First-principles data

| formula | space group | case | functional | remark | mean electron mass [m_e] |
|---|---|---|---|---|---|
| 2H-WTe2 | P63/mmc | - | TM | - | 0.44 |
| CaGaAsO | P63mc | +0.75% shear strain between [0001] and [1-100] | HSE | doubtful | 0.28 |
| Cl4H2Sn2 | P2_1/c | at 0.5 gigapascals | HSE | doubtful | 1.34 |
| CsMo2O8Sc | P-3m1 | - | r²SCAN | - | 1.16 |
| O8P2SrTi | P-3m1 | - | GGA-PBEsol | - | 1.01 |
| CsK3S2 | P-4m2 | - | TASK | - | 0.46 |
| C2Cl4N3P | Cmcm | at 2 gigapascals | HSE06+D3 | - | 2.87 |
| Ca4NiO6 | R-3c | - | r²SCAN | - | 1.75 |
| Al3AsN2 | Cmc2_1 | - | DFT-LDA | - | 0.34 |
| Mg6TiO8 | Fm-3m | - | LAK | doubtful | 3.16 |
| Al7As4Sb3 | R3 | +2.4% strain applied along the [0001] axis | LAK | - | 0.35 |
| Ba2O8SrTa2 | R-3m | at the lattice parameters of Ba2SrV2O8 | r²SCAN | - | 0.45 |
| As2BIn3P2 | Cmm2 | - | DFT-LDA | doubtful: the gap is so narrow that the bands may be inverted | 0.25 |
| HfPoSe4 | P2/m | - | rVV10 | doubtful | 0.32 |
| Hg2SiTe4 | P1 | - | GGA-PBEsol | - | 0.14 |
| YLuGe2O7 | C2 | - | LMBJ | - | 0.57 |